vdW-DF-cx gives IrRh2P3I5Cl (Cm) (remark: doubtful: it includes the strain energy of another functional's geometry) an energy of mixing from Rh3P3I5Cl and Ir3P3I5Cl in the P31m structure of -1.684 meV/atom.